Calculated properties

monoclinic ThNa₂Cs₂Se₄ in C2/m by r²SCAN+rVV10 -> distance to the convex hull 27 meV/atom, cohesive energy (E_coh) 3.95 eV per atom, D_calc 4.86 g cm⁻³, formation energy per atom including spin-orbit coupling -1.623 eV per atom
hexagonal Bi₂IrZr₆ in P6̄2m by r²SCAN -> ΔH_f -0.6 eV per atom
tetragonal Mo₂La₂O₇ in I4₁/a by r²SCAN+U shifted to the HSE06 gap -> ordinary index n_o at 589 nm (E ⊥ c) 2.28, refractive index n in the crystallographic c direction at λ = 589 nm 2.39
tetragonal Pt₆NiCo in P4/mmm by r²SCAN -> maximum ρλ over the transport axes 7.40 ×10⁻¹⁶ Ω m², spin polarisation of the current 25 %
BaNi2SbAs in I4mm by r²SCAN -> modulus of the nickel nuclear quadrupole coupling e²Qq/h 3.43 MHz, highest pure quadrupole resonance frequency of nickel 1.74 MHz, principal EFG component V_zz at the Sb site 4.53 ×10²¹ V/m², asymmetry parameter of the electric field gradient at Sb 0.00, modulus of the antimony nuclear quadrupole coupling e²Qq/h 59.5 MHz, highest pure quadrupole resonance frequency of antimony 17.8 MHz
orthorhombic Ta₃Ti₂B₆ in Cmmm by r²SCAN -> bulk modulus B 276 GPa
CaP3 in C2/m by r²SCAN -> real part ε_1 of the complex permittivity for 633 nm light 14, absorptive part ε_2 of the complex permittivity for 633 nm light 4.4
ZrRhGa5 in P4/mmm by r²SCAN -> absorptive part of the interband relative permittivity at 0.5 eV 32, absorptive part of the interband relative permittivity at 0.75 eV 22, absorptive part of the interband relative permittivity at 1 eV 18, absorptive part of the interband relative permittivity at 1.25 eV 22, absorptive part of the interband relative permittivity at 1.5 eV 19, absorptive part of the interband relative permittivity at 2 eV 19
rhombohedral La₂NCl in R3̄m by r²SCAN -> unscreened plasma frequency 2.58 eV, rms band velocity at the Fermi level 4.78 ×10⁵ m/s, bulk resistivity × electron mean free path 39.9 ×10⁻¹⁶ Ω m², minimum plasma frequency 0.88 eV, largest principal plasma frequency 3.10 eV, ρλ product along the best axis 28.7 ×10⁻¹⁶ Ω m²
CsTl2NpCl6 in P21/c by r²SCAN+U -> mean Cs Bader volume 40.0 Å^3, mean Tl Bader volume 34.0 Å^3, mean Np Bader volume 21.2 Å^3, mean Cl Bader volume 35.6 Å^3
tetragonal PuKSe₄ in P4/nbm by r²SCAN+rVV10 shifted to the HSE06 gap -> ordinary index n_o at 589 nm (E ⊥ c) 2.91, refractive index n in the crystallographic c direction at λ = 589 nm 2.35
tetragonal BaLi₂GeTe₄ in I4̄2m by r²SCAN with spin–orbit coupling -> valence-band spin splitting 0.00 meV, α (VB spin splitting) 0.08 eV Å, SOC-induced conduction-band spin splitting 0.00 meV
triclinic C₆H₅O₂N in P1̄ by r²SCAN+rVV10 -> mean C Bader volume 9.1 Å^3, mean H Bader volume 4.9 Å^3, mean O Bader volume 17.4 Å^3, mean N Bader volume 13.7 Å^3
orthorhombic Ba₂OBr₂ in Ibam by r²SCAN+rVV10 -> principal EFG component V_zz at the Ba site 16.9 ×10²¹ V/m², asymmetry parameter of the electric field gradient at Ba 0.69, modulus of the barium nuclear quadrupole coupling e²Qq/h 96.6 MHz, highest pure quadrupole resonance frequency of barium 52.0 MHz, principal EFG component V_zz at the O site -0.86 ×10²¹ V/m², asymmetry parameter of the electric field gradient at O 0.29
monoclinic ScCuAgF₆ in C2/c by r²SCAN+U -> ΔH_f -2.7 eV per atom
hexagonal HgSe in P6₃/m by r²SCAN+rVV10 -> Bader partial charge averaged over Hg sites 0.41 e, Bader partial charge averaged over Se sites -0.41 e
monoclinic SnFe₂Br₈ in C2/m by r²SCAN+U+rVV10 -> electron effective mass 11.00 m_0
PtIn10Se10 in Pbam by r²SCAN+rVV10 -> calculated electronic band gap 0.0 eV
orthorhombic YTeO₃Cl in Pnma by r²SCAN -> ΔH_f -2.3 eV per atom
triclinic C₁₆H₁₂N₂S₄ in P1̄ by r²SCAN+rVV10 -> S 3p electron count per atom (filled states) 4.0, band center ε_3p − E_VBM of occupied S states -3.21 eV
tetragonal Pd₂LuSi₂ in I4/mmm by r²SCAN -> C_abs/V of a small sphere in water (400–700 nm) 26 μm²/μm³, C_abs/V of a small sphere in water (700–1350 nm) 5.5 μm²/μm³
BaY2Si3O10 in P21/m by r²SCAN -> electron density-of-states effective mass 0.48 m_0, N_C (300 K) 8.3e+18 per cm³, splitting between the lowest and second-lowest conduction bands 0.44 eV, hole effective mass m_h* 6.6 m_0, m*_DOS,h 8.6 m_0, valence-band effective DOS at 300 K 6.3e+20 per cm³
CaLa2YCo in P4/mmm by r²SCAN -> ħω_p (intraband, unscreened) 3.02 eV, minimum Drude plasma frequency over polarization directions 2.95 eV, energy of the lowest plasmon mode 10.31 eV, negative of the ratio of the real to the imaginary part of the permittivity at 633 nm 0.17, solar absorptance α_s (opaque) 40 %, light transmittance τ_v of a 10 nm layer 28 %
monoclinic AlInFeF₆ in C2 by r²SCAN+U shifted to the HSE06 gap -> static refractive index n(0) 1.57, optical permittivity ε_opt 2.48, refractive index n (λ = 589 nm) 1.61, long-wavelength Δn 0.015, Δn(589 nm) 0.022, Abbe number 26